We ran LDA on the (11-20) surface of Cd2MgSe3 [P-3m1] (7.9 Å film) and found that its ionisation energy is 5.33 eV.
When the (001) surface of low-cristobalite beryllium fluoride (8.3 Å film) is calculated with HSE12, the ionisation energy is 11.51 eV.
When the (101) surface of tricalcium aluminate [I4/mmm] (3.6 Å film) is calculated with PBEsol, the ionisation energy is 5.53 eV.
We ran r2SCAN on the (010) surface of Cd5SSeTe3 [Cm] (4.4 Å film) and found that its ionisation energy is 5.83 eV.